DFT results

Compound & Space group & Method & Result \\
\hline
Rh$_3$YP & I4mm, tetragonal & r2SCAN & Y 4d projected DOS at the Fermi level (states/eV per Y atom) 0.18; Rh 4d projected DOS at the Fermi level (states/eV per Rh atom) 0.45; P 3p projected DOS at the Fermi level (states/eV per P atom) 0.21 \\
Al$_3$Au$_6$La & P1, triclinic & r2SCAN & La 5d projected DOS at the Fermi level (states/eV per La atom) 0.65; La 4f projected DOS at the Fermi level (states/eV per La atom) 0.083; Au 5d projected DOS at the Fermi level (states/eV per Au atom) 0.062; Al 3p projected DOS at the Fermi level (states/eV per Al atom) 0.31 \\
Sn$_3$Sb$_8$ & R$\bar{3}$m, rhombohedral & r2SCAN+rVV10 & Sn 5s projected DOS at the Fermi level (states/eV per Sn atom) 0.036; Sn 5p projected DOS at the Fermi level (states/eV per Sn atom) 0.23; Sb 5s projected DOS at the Fermi level (states/eV per Sb atom) 0.023; Sb 5p projected DOS at the Fermi level (states/eV per Sb atom) 0.14 \\
Mn2PtAuSb2 & R3m & r2SCAN & Mn 3d projected DOS at the Fermi level (states/eV per Mn atom) 0.10; Pt 5d projected DOS at the Fermi level (states/eV per Pt atom) 0.12; Au 5d projected DOS at the Fermi level (states/eV per Au atom) 0.043; Sb 5s projected DOS at the Fermi level (states/eV per Sb atom) 0.017; Sb 5p projected DOS at the Fermi level (states/eV per Sb atom) 0.29 \\
InZnTi$_4$C$_2$ & P$\bar{6}$m2, hexagonal & r2SCAN & Ti 3d projected DOS at the Fermi level (states/eV per Ti atom) 0.76; Zn 3d projected DOS at the Fermi level (states/eV per Zn atom) 0.016; In 5s projected DOS at the Fermi level (states/eV per In atom) 0.031; In 5p projected DOS at the Fermi level (states/eV per In atom) 0.15; C 2p projected DOS at the Fermi level (states/eV per C atom) 0.060 \\
YHf2Rh2 & I4/mmm & r2SCAN & Y 4d projected DOS at the Fermi level (states/eV per Y atom) 1.28; Hf 5d projected DOS at the Fermi level (states/eV per Hf atom) 1.06; Rh 4d projected DOS at the Fermi level (states/eV per Rh atom) 0.25 \\
AcCH & C2/m, monoclinic & r2SCAN & Ac 6d projected DOS at the Fermi level (states/eV per Ac atom) 0.54; Ac 5f projected DOS at the Fermi level (states/eV per Ac atom) 0.10; C 2p projected DOS at the Fermi level (states/eV per C atom) 0.23; H 1s projected DOS at the Fermi level (states/eV per H atom) 0.007 \\
Ba2Mg3Sn4 & C2/m & r2SCAN & Ba 5d projected DOS at the Fermi level (states/eV per Ba atom) 0.51; Sn 5s projected DOS at the Fermi level (states/eV per Sn atom) 0.049; Sn 5p projected DOS at the Fermi level (states/eV per Sn atom) 0.27 \\
Sn$_2$Pt$_2$ScLa & P$\bar{3}$m1, trigonal & r2SCAN & La 5d projected DOS at the Fermi level (states/eV per La atom) 0.52; La 4f projected DOS at the Fermi level (states/eV per La atom) 0.061; Sc 3d projected DOS at the Fermi level (states/eV per Sc atom) 0.32; Pt 5d projected DOS at the Fermi level (states/eV per Pt atom) 0.17; Sn 5s projected DOS at the Fermi level (states/eV per Sn atom) 0.009; Sn 5p projected DOS at the Fermi level (states/eV per Sn atom) 0.26 \\
In$_2$HfSc & Cmmm, orthorhombic & r2SCAN & Sc 3d projected DOS at the Fermi level (states/eV per Sc atom) 0.65; Hf 5d projected DOS at the Fermi level (states/eV per Hf atom) 0.86; In 5s projected DOS at the Fermi level (states/eV per In atom) 0.024; In 5p projected DOS at the Fermi level (states/eV per In atom) 0.18 \\
InPtCa$_2$ & Amm2, orthorhombic & r2SCAN & Ca 3d projected DOS at the Fermi level (states/eV per Ca atom) 0.37; Pt 5d projected DOS at the Fermi level (states/eV per Pt atom) 0.17; In 5s projected DOS at the Fermi level (states/eV per In atom) 0.039; In 5p projected DOS at the Fermi level (states/eV per In atom) 0.65 \\
ordered Ba$_{0.75}$Ca$_{0.25}$Ga & C2/m, monoclinic & r2SCAN & Ba 5d projected DOS at the Fermi level (states/eV per Ba atom) 0.79; Ca 3d projected DOS at the Fermi level (states/eV per Ca atom) 0.52; Ga 4s projected DOS at the Fermi level (states/eV per Ga atom) 0.020; Ga 4p projected DOS at the Fermi level (states/eV per Ga atom) 0.83 \\
NaEuAg2In4 & Amm2 & r2SCAN & Eu 5d projected DOS at the Fermi level (states/eV per Eu atom) 0.47; Eu 4f projected DOS at the Fermi level (states/eV per Eu atom) 0.53; Ag 4d projected DOS at the Fermi level (states/eV per Ag atom) 0.041; In 5s projected DOS at the Fermi level (states/eV per In atom) 0.074; In 5p projected DOS at the Fermi level (states/eV per In atom) 0.42 \\
Al$_2$CuTi & P4/mmm, tetragonal & r2SCAN & Ti 3d projected DOS at the Fermi level (states/eV per Ti atom) 1.26; Cu 3d projected DOS at the Fermi level (states/eV per Cu atom) 0.077; Al 3p projected DOS at the Fermi level (states/eV per Al atom) 0.21 \\
Y$_6$GeTe$_5$ & C2/m, monoclinic & r2SCAN+rVV10 & Y 4d projected DOS at the Fermi level (states/eV per Y atom) 0.78; Ge 4s projected DOS at the Fermi level (states/eV per Ge atom) 0.004; Ge 4p projected DOS at the Fermi level (states/eV per Ge atom) 0.058; Te 5s projected DOS at the Fermi level (states/eV per Te atom) 0.005; Te 5p projected DOS at the Fermi level (states/eV per Te atom) 0.069 \\
Y$_2$B$_3$C & Pmm2, orthorhombic & r2SCAN & Y 4d projected DOS at the Fermi level (states/eV per Y atom) 0.46; B 2p projected DOS at the Fermi level (states/eV per B atom) 0.080; C 2p projected DOS at the Fermi level (states/eV per C atom) 0.055 \\
AmBi$_3$S$_6$ & P2$_1$/m, monoclinic & r2SCAN+rVV10 & Bi 6s projected DOS at the Fermi level (states/eV per Bi atom) 0.010; Bi 6p projected DOS at the Fermi level (states/eV per Bi atom) 0.018; Am 6d projected DOS at the Fermi level (states/eV per Am atom) 0.056; Am 5f projected DOS at the Fermi level (states/eV per Am atom) 2.02; S 3p projected DOS at the Fermi level (states/eV per S atom) 0.099 \\
ZnRb$_3$Br$_6$ & Cmc2$_1$, orthorhombic & r2SCAN+rVV10 & Zn 3d projected DOS at the Fermi level (states/eV per Zn atom) 0.00; Br 4p projected DOS at the Fermi level (states/eV per Br atom) 0.089 \\
Mo$_3$TaSe$_2$S$_6$ & Pmm2, orthorhombic & r2SCAN+rVV10 & Ta 5d projected DOS at the Fermi level (states/eV per Ta atom) 0.74; Mo 4d projected DOS at the Fermi level (states/eV per Mo atom) 0.35; Se 4p projected DOS at the Fermi level (states/eV per Se atom) 0.035; S 3p projected DOS at the Fermi level (states/eV per S atom) 0.10 \\
Ga$_2$Zn$_2$Mg$_7$ & C2/m, monoclinic & r2SCAN & Zn 3d projected DOS at the Fermi level (states/eV per Zn atom) 0.009; Ga 4s projected DOS at the Fermi level (states/eV per Ga atom) 0.074; Ga 4p projected DOS at the Fermi level (states/eV per Ga atom) 0.51 \\
MoTe2 & P21/m & r2SCAN+rVV10 & Mo 4d projected DOS at the Fermi level (states/eV per Mo atom) 0.21; Te 5s projected DOS at the Fermi level (states/eV per Te atom) 0.003; Te 5p projected DOS at the Fermi level (states/eV per Te atom) 0.20 \\
SrSc$_3$B$_4$O$_{12}$ & R32, rhombohedral & r2SCAN & Sr 4d projected DOS at the Fermi level (states/eV per Sr atom) 0.045; Sc 3d projected DOS at the Fermi level (states/eV per Sc atom) 0.064; B 2p projected DOS at the Fermi level (states/eV per B atom) 0.009; O 2p projected DOS at the Fermi level (states/eV per O atom) 0.52 \\
Au$_2$CuPtBa$_6$ & R3, rhombohedral & r2SCAN & Ba 5d projected DOS at the Fermi level (states/eV per Ba atom) 0.65; Pt 5d projected DOS at the Fermi level (states/eV per Pt atom) 0.060; Cu 3d projected DOS at the Fermi level (states/eV per Cu atom) 0.024; Au 5d projected DOS at the Fermi level (states/eV per Au atom) 0.020 \\
Au$_7$Pt$_3$ & C2/m, monoclinic & r2SCAN & Pt 5d projected DOS at the Fermi level (states/eV per Pt atom) 0.55; Au 5d projected DOS at the Fermi level (states/eV per Au atom) 0.15 \\